Relaxed structures from a DFT study of interstitial Si near the interface of Si4O5N2 on Si(001)

They can include metastable forms and reference structures, such as a clean host or a free molecule. Learned potentials proposed many of the starting structures, and made any amorphous part.

A periodic cell (H12N44O108Si309, charge -1, net moment 1 μB), relaxed in HSE06:
473
Lattice="11.5491 11.5491 0 -11.5491 11.5491 0 -0.5436 -0.5228 28.8671" pbc="T T T"
O -0.634 7.275 0.141
O -0.641 18.836 0.169
O -8.248 11.314 0.347
O -11.16 11.35 0.333
O 0.392 11.35 0.328
O 3.302 11.319 0.35
Si -1.25 11.415 0.515
Si 10.297 11.413 0.532
Si -2.245 3.826 0.571
O 5.154 6.031 0.621
Si -6.607 11.241 0.637
Si 4.943 11.249 0.638
Si -2.255 15.383 0.592
O 5.154 17.576 0.612
Si 2.202 3.567 0.671
Si -6.976 7.533 0.678
Si 4.577 7.539 0.684
Si 2.192 15.111 0.652
Si -6.36 14.842 0.834
Si 5.181 14.84 0.829
Si -2.071 7.438 0.986
Si 2.277 7.585 1.042
Si -2.082 18.995 1.007
Si 2.274 19.132 1.042
Si -9.705 11.349 1.142
Si 1.844 11.35 1.141
Si -1.986 13.332 1.831
Si 9.567 13.335 1.833
O -5.994 8.071 1.859
O 5.556 8.075 1.868
Si 1.801 5.524 2.046
Si -1.992 9.567 1.965
Si 9.554 9.572 1.983
Si 1.792 17.068 2.038
Si -6.066 13.007 2.136
Si 5.484 13.012 2.138
Si -6.081 16.786 2.06
Si 5.468 16.784 2.053
Si -2.164 5.512 2.222
Si -9.703 13.377 2.245
Si 1.841 13.381 2.239
Si -2.181 17.066 2.24
Si -6.016 9.659 2.305
Si 5.534 9.666 2.307
Si 1.818 9.423 2.398
Si 1.818 20.97 2.399
Si -3.968 13.266 3.271
Si 7.583 13.27 3.271
Si -0.187 1.858 3.424
Si -4.151 5.599 3.42
Si -0.145 5.556 3.433
Si -3.928 9.646 3.396
Si 7.617 9.65 3.406
Si -0.19 13.407 3.421
Si -0.151 17.104 3.435
Si -4.162 17.152 3.437
Si 3.65 5.56 3.526
Si -0.212 9.45 3.525
Si 3.647 17.106 3.516
Si -0.209 20.999 3.532
Si -7.846 13.27 3.642
Si 3.7 13.274 3.637
Si -7.86 9.563 3.756
Si 3.689 9.567 3.756
Si -4.045 7.603 4.709
Si 7.497 7.609 4.719
Si -4.053 15.194 4.744
Si 7.502 15.197 4.741
Si -0.189 7.492 4.818
Si -0.183 11.446 4.79
Si 11.367 11.447 4.793
Si -3.964 11.478 4.823
Si 7.584 11.485 4.828
Si -0.193 19.04 4.822
Si -0.165 3.704 4.866
Si 3.7 7.514 4.888
Si -7.847 15.231 4.927
Si 3.702 15.234 4.923
Si -0.171 15.251 4.867
Si 3.699 19.057 4.884
Si -7.904 11.446 5.064
Si 3.644 11.452 5.062
Si -2.136 7.525 6.138
Si -2.141 19.077 6.142
Si -2.127 3.702 6.164
Si 1.75 3.683 6.245
Si 1.737 7.531 6.195
Si -5.904 7.55 6.188
Si 5.641 7.555 6.197
Si -5.887 11.422 6.229
Si -2.069 11.442 6.196
Si 5.661 11.429 6.231
Si 9.48 11.443 6.199
Si -5.904 15.219 6.224
Si -2.134 15.247 6.167
Si 1.748 15.231 6.24
Si 5.649 15.222 6.22
Si 1.737 19.078 6.193
Si -9.879 11.435 6.262
Si 1.669 11.434 6.26
Si -2.122 5.626 7.546
Si -2.093 9.471 7.504
Si 1.714 9.473 7.539
Si 9.446 9.475 7.511
Si -2.128 17.174 7.544
Si 1.712 21.02 7.536
Si 1.726 1.781 7.62
Si -5.894 5.624 7.558
Si 1.75 5.627 7.587
Si -5.924 9.475 7.555
Si 5.62 9.483 7.558
Si -5.923 13.314 7.599
Si -2.095 13.342 7.573
Si 1.725 13.331 7.615
Si 5.634 13.321 7.6
Si 9.466 13.347 7.568
Si -5.901 17.173 7.561
Si 1.748 17.174 7.583
Si -0.189 5.632 8.933
Si 3.7 5.632 8.926
Si -7.896 9.492 8.868
Si -3.995 9.478 8.9
Si -0.186 9.484 8.904
Si 3.653 9.496 8.875
Si 7.542 9.487 8.912
Si -7.868 13.303 8.927
Si -4.012 13.311 8.943
Si 3.683 13.305 8.92
Si 7.554 13.322 8.938
Si -0.193 17.18 8.926
Si 3.703 17.18 8.917
Si -0.19 21.031 8.9
Si -0.182 1.782 8.964
Si -4.007 5.628 8.953
Si -0.186 13.333 8.956
Si -4.013 17.176 8.95
Si -0.172 -0.166 10.305
Si -4.01 3.687 10.287
Si -0.166 3.698 10.303
Si -7.885 7.595 10.253
Si -4.003 7.578 10.283
Si -0.165 7.589 10.277
Si 3.665 7.598 10.261
Si 7.528 7.577 10.282
Si -7.887 11.376 10.279
Si -4.009 11.379 10.296
Si -0.17 11.392 10.303
Si 3.667 11.385 10.28
Si 7.545 11.403 10.298
Si -7.862 15.226 10.271
Si -4.029 15.232 10.28
Si -0.174 15.247 10.295
Si 3.691 15.226 10.262
Si -0.173 19.135 10.27
Si -2.095 3.656 11.636
Si 1.774 3.659 11.648
Si -2.074 7.607 11.637
Si -5.958 7.658 11.602
Si 5.585 7.654 11.618
Si -5.962 11.369 11.626
Si 5.594 11.41 11.627
Si -5.949 15.241 11.637
Si -2.111 15.198 11.617
Si 1.774 15.21 11.631
Si 5.608 15.233 11.627
Si 1.749 19.107 11.649
Si -2.088 19.153 11.622
Si 1.754 7.563 11.66
Si -9.787 11.371 11.679
Si -2.089 11.402 11.668
Si 1.765 11.384 11.677
Si 9.463 11.394 11.676
Si -5.999 5.694 12.838
Si -2.079 17.167 12.841
Si -2.031 5.625 12.873
Si 5.509 5.696 12.878
Si 1.769 5.592 12.974
Si -5.951 13.277 12.971
Si -2.098 13.312 13.049
Si 5.572 13.307 13.012
Si 1.755 17.136 12.958
Si -2.091 1.756 13.055
Si -9.749 9.456 13.076
Si -5.928 9.523 13.096
Si -2.1 9.51 13.063
Si 1.808 9.477 13.072
Si 9.444 9.491 13.064
Si 5.657 9.559 13.064
Si -9.799 13.289 13.054
Si 1.752 13.308 13.053
Si -4.022 5.78 14.032
Si -4.043 17.332 14.04
Si -0.218 16.986 14.241
Si -0.17 5.452 14.293
Si 3.702 17.218 14.293
Si 3.668 5.67 14.361
Si -0.158 9.438 14.386
Si 3.764 9.511 14.449
Si -7.832 13.302 14.366
Si -4.062 13.283 14.367
Si -0.176 13.263 14.433
Si 7.491 13.269 14.373
Si 3.678 13.367 14.431
Si -0.164 20.951 14.385
Si -0.178 1.697 14.45
Si -7.83 9.447 14.512
Si -3.995 9.639 14.502
Si 7.564 9.617 14.513
Si -4.203 3.858 15.268
Si -4.23 15.413 15.277
Si -0.134 7.402 15.543
Si -0.14 18.903 15.527
Si 7.499 7.542 15.6
Si -4.033 7.56 15.57
Si 3.634 3.703 15.685
Si 3.62 15.362 15.735
Si -0.226 3.606 15.849
Si 3.714 7.566 15.817
Si -11.745 11.28 15.804
Si -0.18 11.326 15.807
Si -7.822 11.427 15.803
Si 3.726 11.458 15.808
Si -0.268 15.166 15.827
Si -7.814 7.462 15.852
Si -3.938 11.55 16.05
Si 7.619 11.535 16.057
Si -2.462 3.867 16.73
Si -2.497 15.397 16.734
Si -2.083 7.107 16.757
Si -5.97 15.994 16.77
Si 5.639 15.999 16.778
Si -2.091 18.614 16.762
Si -5.77 6.801 16.931
Si 5.699 6.786 16.935
H -9.884 13.142 16.887
Si 1.686 18.419 16.901
Si 1.673 7.42 17
Si -9.817 11.663 17.023
Si 1.741 11.745 17.037
H 1.738 13.248 16.993
Si 1.705 15.928 17.043
Si 1.815 4.051 17.111
Si -5.989 11.505 17.31
Si 5.567 11.534 17.306
N -2.299 5.45 17.378
N -2.272 16.959 17.411
Si -1.874 11.53 17.465
Si 9.678 11.491 17.484
O -3.23 2.768 17.764
O -3.266 14.284 17.751
Si 2.931 5.85 18.035
O 1.217 8.586 18.101
O -6.203 10.107 18.206
O 5.337 10.153 18.217
O 1.392 19.354 18.226
O -5.524 15.487 18.306
O 6.061 15.515 18.326
N -1.805 7.644 18.406
O -2.098 10.248 18.435
N -5.928 12.882 18.435
N 5.649 12.926 18.415
N -1.814 19.168 18.4
O 1.911 3.121 18.478
O -5.272 6.992 18.489
O 6.303 6.968 18.465
O 9.456 10.21 18.455
O -1.307 12.674 18.535
O 1.984 15.31 18.548
O -1.298 1.071 18.566
Si -4.672 14.139 18.579
Si 6.917 14.16 18.59
Si -1.894 6.013 18.915
Si -1.875 17.548 18.944
O -0.485 5.404 19.414
Si -2.167 8.961 19.407
Si -9.726 11.458 19.393
Si 1.828 11.584 19.391
Si -2.186 20.464 19.416
O -0.444 17.001 19.472
Si 1.727 8.566 19.641
O -8.139 8.654 19.572
O 3.354 8.755 19.582
Si -7.13 9.928 19.551
Si 4.396 9.998 19.554
N -8.005 11.422 19.624
N 3.551 11.517 19.604
Si 1.804 19.899 19.681
Si -7.028 12.848 19.808
Si 4.538 12.925 19.778
Si -4.422 7.079 19.87
Si -4.437 18.612 19.862
N -3.749 8.674 20.01
N 7.773 8.668 20.015
Si -0.699 12.928 20.036
N 1.025 13.111 19.954
Si 1.917 14.641 20.026
Si -0.713 1.231 20.092
N 1.009 1.35 20.113
Si 1.884 2.906 20.064
N -3.09 5.931 20.11
N -10.383 9.948 20.054
O -4.156 13.86 20.081
O 7.414 13.863 20.093
N -3.085 17.478 20.129
N 1.193 10.149 20.188
O 1.242 7.187 20.477
N -8.097 14.011 20.634
N 3.477 14.12 20.569
Si 0.433 5.725 20.708
O -1.182 9.109 20.74
O 1.344 18.649 20.686
O -1.182 20.508 20.747
O 1.323 4.306 20.833
O -6.138 9.699 20.806
O 5.384 9.736 20.807
O -3.987 11.243 20.814
O 7.533 11.253 20.832
Si 0.42 17.267 20.821
O -1.412 2.428 20.937
H 6.111 6.836 20.909
H -5.42 6.861 20.921
O 10.518 11.446 20.936
O -1.419 14.113 20.886
O -0.983 11.635 20.955
O 1.316 15.878 20.98
Si -4.537 9.745 21.066
Si 6.986 9.748 21.067
Si -0.147 10.289 21.228
Si -4.497 12.735 21.215
Si 7.033 12.749 21.228
Si -0.124 21.685 21.183
N -6.171 12.694 21.342
N 5.356 12.753 21.328
Si -2.525 5.658 21.704
Si -2.556 17.206 21.733
N -0.778 5.894 21.984
N -0.82 17.436 22.038
H -8.568 11.959 22.135
H 2.883 12.105 22.075
Si -7.654 13.101 22.1
Si 3.868 13.19 22.06
O -2.891 4.165 22.202
O -2.93 15.72 22.249
Si -2.314 2.665 22.279
Si -2.302 14.237 22.263
O -3.557 13.217 22.436
O -3.45 6.693 22.548
O 7.954 13.23 22.465
O -4.242 9.265 22.599
O 7.278 9.267 22.601
O -3.478 18.245 22.567
O -11.013 10.334 22.667
O 0.426 10.422 22.748
Si -4.325 7.812 23.306
Si 7.202 7.818 23.319
O -5.912 7.427 23.369
O 5.617 7.427 23.381
O -1.423 2.446 23.599
O 3.951 13.598 23.641
O -1.385 13.972 23.562
H 1.297 4.781 23.697
Si -0.58 6.179 23.68
O -7.597 13.566 23.664
H 1.271 16.327 23.717
Si -0.609 17.719 23.725
O -0.736 7.761 24.053
O -0.769 19.299 24.095
Si -10.556 10.875 24.152
Si 0.983 10.916 24.208
H -4.48 4.385 24.32
N 0.856 5.466 24.294
O -8.321 8.082 24.346
H -4.48 15.939 24.347
N 0.836 17.012 24.317
O -1.896 5.56 24.425
O 3.217 8.087 24.359
O -9.063 11.487 24.389
O 2.498 11.503 24.366
O -1.92 17.094 24.464
O 0.019 0.53 24.596
Si -6.84 7.507 24.692
Si 4.697 7.512 24.706
O 0.062 12.133 24.722
N -3.723 7.748 24.911
Si -7.976 12.573 24.931
Si 3.579 12.598 24.907
N -3.739 19.305 24.923
Si -1.075 1.651 24.954
Si -1.09 13.227 24.962
N 0.878 9.491 25.15
N 0.876 21.027 25.131
N -4.433 4.95 25.155
N -4.444 16.508 25.18
Si -3.161 6.09 25.293
Si -0.644 8.753 25.338
Si -3.178 17.65 25.32
O -6.936 6.02 25.367
O 4.602 6.031 25.395
O -6.656 11.786 25.438
O 4.899 11.813 25.425
Si -0.646 20.303 25.365
Si -9.354 8.494 25.549
O -1.766 9.907 25.452
O 9.78 9.905 25.477
Si 2.187 8.495 25.563
O -2.365 12.461 25.605
O 9.208 12.459 25.639
N -6.175 8.607 25.835
N 5.363 8.622 25.84
O -0.524 2.746 25.994
Si 1.341 5.537 25.95
Si -4.494 8.824 26.035
Si 7.044 8.835 26.045
N -4.285 10.545 26.042
N 7.261 10.555 26.044
O -0.62 14.358 26.002
Si 1.337 17.096 25.966
O -8.505 13.497 26.149
O 3.041 13.513 26.127
Si -5.804 5.141 26.16
O 1.799 7.063 26.219
Si -5.814 16.697 26.182
O 1.809 18.619 26.219
Si -2.656 11.01 26.258
Si 8.89 11.008 26.279
O 2.471 4.46 26.38
O 2.471 16.021 26.389
O -0.666 7.894 26.701
O -8.592 9.363 26.664
O 2.947 9.357 26.684
Si -5.633 11.452 26.667
Si 5.912 11.467 26.661
O -0.652 19.465 26.741
N -6.452 15.227 26.806
N 5.099 15.227 26.797
N -2.677 6.148 26.92
N -2.68 17.725 26.942
N -0.003 5.236 26.99
Si -8.146 14.84 27.018
Si 3.403 14.846 27.011
N -0.002 16.808 27.016
Si -7.1 9.087 27.187
Si 4.445 9.097 27.196
O -5.095 12.838 27.309
O 6.46 12.847 27.308
Si -0.397 3.6 27.351
O -5.245 6.022 27.414
Si -1.09 6.496 27.406
Si -0.414 15.177 27.368
O -5.248 17.576 27.435
Si -1.092 18.065 27.433
O -4.088 8.368 27.545
O 7.442 8.382 27.558
O -2.323 11.015 27.849
Si -3.911 6.784 27.931
N -6.457 10.523 27.898
N 5.085 10.54 27.893
O 9.211 11.003 27.871
Si -5.478 14.297 27.937
Si 6.067 14.302 27.936
Si -3.92 18.351 27.951
O 0.714 2.844 28.233
O -7.18 7.886 28.245
O 0.713 14.388 28.203
O -1.675 3.576 28.304
O 4.379 7.896 28.256
O -1.654 15.175 28.371
O -4.126 3.42 28.504
O -4.111 14.957 28.488
H 1.217 7.29 28.551
H 1.214 18.845 28.552
N 3.183 14.547 28.726
N -8.361 14.551 28.735
